{"compound": "SiH2Cl2 adsorbed on H-terminated Ge(110), with one H on each top Ge atom", "system": "non-dissociative adsorption, θ = 0.74 nm⁻²", "method": "RPBE-D3//r2SCAN+rVV10", "remark": "not checked against measurements", "ΔE_ads (negative means binding) [eV]": -0.27}